The (001) surface of IrAl3 in Cmcm (8.4 Å film) was studied in DFT-r2SCAN, where its E_vac − E_F equals 4.29 eV.
Within r²SCAN+SOC, a (001)-oriented ZrPdIn2 surface in Cmcm (3.5-Å-thick slab) is found to have an E_vac − E_F of 4.13 eV.
Within DFT-r2SCAN, a (001)-oriented Sc2IrO6 surface in P42/mnm (9.3-Å-thick slab) is found to have an E_vac − E_F of 3.96 eV.
The (100) surface of CaIrPtSi2 in P4/nmm (4.1 Å film) was studied in r²SCAN+SOC, where its E_vac − E_F equals 4.14 eV.
a (10-10)-oriented TaMoAs2 surface in P-3m1 (8.6-Å-thick slab) was studied in DFT-HSE06, where its E_vac − E_F equals 4.65 eV.
The (110) surface of Ca2LaCu in P4mm (5.1 Å film) was studied in DFT-HSE06, where its E_vac − E_F equals 2.77 eV.
Within optB88-vdW, a (110) slab of MoO2 (slab thickness of about 10 Å) is found to have an E_vac − E_F of 5.46 eV.
Within SOGGA, a (111)-oriented Sc6Ga2N surface in Fm-3m (20.1-Å-thick slab) is found to have an E_vac − E_F of 3.78 eV.